Simulation summary

Crystal, System, Functional, Remark, Result
F⁻-induced In–O bond scission in the In2O3 model cluster InCl2(H2O)-OIn(OH)2(H2O) in water, "+3 explicit H₂O, c(etchant) = 1 mol/L, metal first coordinates the entering group, alternative to the most favorable path found", ωB97M-V/SMD//B3LYP-D4, "this method missed its lab check; the metal has fewer neighbors than in many solids, so may react far more easily than its film; the metal may hold too few waters; ωB97M-V's barriers on metals are below measured ones; forms with a further bridge, which can be much lower, were left out", Gibbs free energy of activation ΔG‡ at 25 °C for the greatest climb from the reactants or any previously reached minimum 56.0 kJ mol⁻¹
the aqueous cleavage of the Si-H bond of Si(GeH3)3-H (a cluster model of SiGe) by OH⁻ with N(CH3)4⁺, "3 further explicit waters, etchant at 1 mol/L, its parts already together, associative path", r2SCAN-D4/SMD//B3LYP-D4, this method missed its lab check, Gibbs free energy of activation ΔG‡ at 25 °C for the greatest climb from the reactants or any previously reached minimum 74.5 kJ mol⁻¹; base-10 logarithm of the per-bond Eyring rate in s⁻¹ at 25 °C and a pre-associated etchant concentration of 1 mol L⁻¹ -0.3
the aqueous cleavage of the Si-Si bond of Si(OH)3-SiH2SiH3 (a cluster model of silicon) by HF2⁻, "3 further explicit waters, etchant at 1 mol/L, an alternative to the lowest path found, associative path", r2SCAN-D4/SMD//B3LYP-D4, this method missed its lab check, Gibbs free energy of activation ΔG‡ at 25 °C for the greatest climb from the reactants or any previously reached minimum 47.7 kJ mol⁻¹
silicon-germanium bond oxidation by an aqueous etchant of H2O2 plus NH3 in the SiH(GeH3)(OH)-GeH3 cluster used to model SiGe, "stepwise oxidation mechanism, with 3 additional explicit waters, etchant as a preformed complex at 1 M", LC-ωPBE-D3(BJ)/SMD//B3LYP-D4, this method missed its lab check; ωB97M-V's barriers for Ge and SiGe are far above those from measured etch rates, Gibbs free energy of activation ΔG‡ at 25 °C for the greatest climb from the reactants or any previously reached minimum 67.6 kJ mol⁻¹; base-10 logarithm of the per-bond Eyring rate in s⁻¹ at 25 °C and a pre-associated etchant concentration of 1 mol L⁻¹ 1.0
HF-mediated Si–O bond scission in the SiO2 model cluster Si(OH)2F-OSi(OH)3 in water, "plus 2 explicit H2O, etchant conc. 1 M, proceeding associatively on a path other than the lowest found", LC-ωPBE-D3(BJ)/SMD//B3LYP-D4, this method missed its lab check, Gibbs free energy of activation ΔG‡ at 25 °C for the greatest climb from the reactants or any previously reached minimum 46.3 kJ mol⁻¹
the aqueous cleavage of the Si-O bond of SiF3-OSiH3 (a cluster model of SiO2) by H3PO4, "4 further explicit waters, etchant at 1 mol/L, an alternative to the lowest path found, associative path", ωB97M-V/SMD//B3LYP-D4, this method missed its lab check, Gibbs free energy of activation ΔG‡ at 25 °C for the greatest climb from the reactants or any previously reached minimum 45.2 kJ mol⁻¹
the aqueous cleavage of the Si-O bond of Si(OH)2F-OSiH3 (a cluster model of SiO2) by H3PO4, "6 further explicit waters, etchant at 1 mol/L, an alternative to the lowest path found, associative path", ωB97M-V/C-PCM//B3LYP-D4, this method missed its lab check, Gibbs free energy of activation ΔG‡ at 25 °C for the greatest climb from the reactants or any previously reached minimum 77.9 kJ mol⁻¹
neutral aqueous hydrolysis of Si(OSiH3)F2–OSiH3 (a cluster mimicking SiO2) at the Si–O bond, "2 additional explicit water molecules, pure water, associative mechanism", PBE0-D3(BJ)/SMD//B3LYP-D4, this method missed its lab check, Gibbs free energy of activation ΔG‡ at 25 °C for the greatest climb from the reactants or any previously reached minimum 58.1 kJ mol⁻¹; decadic logarithm of the Eyring–Polanyi rate per bond in s⁻¹ at 25 °C in neat water 2.6
hydrolysis of the Si–Cl bond in Si(SiH3)3–Cl (a cluster model of halogen-etched silicon) in aqueous solution, "neat H₂O, direct path not via an adduct, 6 added explicit H₂O", ωB97M-V/SMD//B3LYP-D4, this method missed its lab check, Gibbs free energy of activation ΔG‡ at 25 °C for the greatest climb from the reactants or any previously reached minimum 31.7 kJ mol⁻¹; decadic logarithm of the Eyring–Polanyi rate per bond in s⁻¹ at 25 °C in neat water 7.2
"aqueous H2O2/NH3 oxidation of the Si-H bond, with Si(SiH3)2(OH)-H as a cluster model of silicon", "stepwise oxidation mechanism, with 3 additional explicit waters, etchant as a preformed complex at 1 M", PBE0-D3(BJ)/SMD//B3LYP-D4, this method missed its lab check, Gibbs free energy of activation ΔG‡ at 25 °C for the greatest climb from the reactants or any previously reached minimum 81.3 kJ mol⁻¹; base-10 logarithm of the per-bond Eyring rate in s⁻¹ at 25 °C and a pre-associated etchant concentration of 1 mol L⁻¹ -1.4
peracetic acid oxidation of the Si–H bond of the Si model cluster SiH(SiH3)(OH)–H in aqueous solution, multistep oxidation in 1 M etchant with 3 extra explicit solvent waters, PBE0-D3(BJ)/SMD//B3LYP-D4, this method missed its lab check, Gibbs free energy of activation ΔG‡ at 25 °C for the greatest climb from the reactants or any previously reached minimum 81.3 kJ mol⁻¹; log10 of the per-bond transition state theory rate in s⁻¹ at 25 °C in 1 M etchant -1.5
Si-Si cleavage reaction between F⁻(aq) and the SiH(SiH3)2-SiH3 cluster model of silicon, "2 extra explicit H2O, [etchant] = 1 M, associative pathway", DLPNO-CCSD(T)/CBS//B3LYP-D4 plus ωB97M-V/SMD solvation, this method missed its lab check, Gibbs free energy of activation ΔG‡ at 25 °C for the greatest climb from the reactants or any previously reached minimum 107.7 kJ mol⁻¹; log10 of the per-bond transition state theory rate in s⁻¹ at 25 °C in 1 M etchant -6.1
acid hydrolysis of the Si-O bond of Si(CH2CH2CF3)(OH)2-OSiH3 by H3O⁺ in water (cluster model of a low-k film or silane monolayer), "3 extra explicit H2O, [etchant] = 1 M, associative pathway", LC-ωPBE-D3(BJ)/SMD//B3LYP-D4, "this method missed its lab check; probably too high, as the hydronium must stay beside the bond", Gibbs free energy of activation ΔG‡ at 25 °C for the greatest climb from the reactants or any previously reached minimum 97.9 kJ mol⁻¹; log10 of the per-bond transition state theory rate in s⁻¹ at 25 °C in 1 M etchant -4.4
the aqueous cleavage of the W-O bond of WO2(OH)-OWO2OH (a cluster model of WO3) by H3PO4, "2 further explicit waters, etchant at 1 mol/L, a path on which the metal first binds the new group", r2SCAN-D4/SMD//B3LYP-D4, "this method missed its lab check; the metal has fewer neighbors than in many solids, so may react far more easily than its film; the metal may hold too few waters; ωB97M-V's barriers on metals are below measured ones; forms with a further bridge, which can be much lower, were left out", Gibbs free energy of activation ΔG‡ at 25 °C for the greatest climb from the reactants or any previously reached minimum (whether or not on the path) 32.5 kJ mol⁻¹; log10 of the per-bond transition state theory rate in s⁻¹ at 25 °C in 1 M etchant 7.1
Si-Si oxidation in SiHF2-SiH3 (Si cluster model) by aqueous H2O2 + HF, "stepwise oxidation mechanism, with 3 additional explicit waters, etchant as a preformed complex at 1 M", PBE0-D3(BJ)/SMD//B3LYP-D4, this method missed its lab check, Gibbs free energy of activation ΔG‡ at 25 °C for the greatest climb from the reactants or any previously reached minimum 48.3 kJ mol⁻¹; base-10 logarithm of the per-bond Eyring rate in s⁻¹ at 25 °C and a pre-associated etchant concentration of 1 mol L⁻¹ 4.3
H3PO4-mediated Sc–O bond scission in the Sc2O3 model cluster Sc(OH)F(H2O)-OSc(OH)2(H2O) in water, "+3 explicit H₂O, c(etchant) = 1 mol/L, metal first coordinates the entering group, alternative to the most favorable path found", ωB97M-V/SMD//B3LYP-D4, "this method missed its lab check; the metal has fewer neighbors than in many solids, so may react far more easily than its film; the metal may hold too few waters; ωB97M-V's barriers on metals are below measured ones; forms with a further bridge, which can be much lower, were left out", Gibbs free energy of activation ΔG‡ at 25 °C for the greatest climb from the reactants or any previously reached minimum 52.1 kJ mol⁻¹